MACE-MPA-0 (machine-learned potential) run on Zr2Ru3IrSi3 (space group Amm2) finished: V/N = 15.2 Å3/atom
PBEsol run on ZrV3CN3 (space group Amm2) finished: V/N = 9.5 Å3/atom
PBEsol run on Co4Al5Si3 (space group P-43m) finished: V/N = 13.8 Å3/atom
LDA run on ZnSiN2 (space group R-3m), +1% uniaxial strain parallel to [11-20] finished: calculated Eg (direct) = 2.613 eV